With a mean-field microkinetic model on r²SCAN+rVV10//rev-vdW-DF2 (worse than guessing on published processes), we obtain for thermal atomic layer deposition of WSi2 from WCl5, followed by SiH4 and then H2, on the Si-terminated (112) surface of tetragonal WSi2 (doses: 10 Pa for 2 s then 100 Pa for 10 s then 100 Pa for 10 s, with 5 s purges) (remark: this model missed its lab check; some by-products' volatility is assumed; saturation is unsure, as dense layers rebuild the surface; no growth of WSi2; that may be false, as this functional puts deposition too far uphill; the amount may depend on the film's assumed reach) a net Si growth per cycle at 300 °C of -0.0098 atoms/nm² and a net W growth per cycle at 300 °C of 0.00 atoms/nm².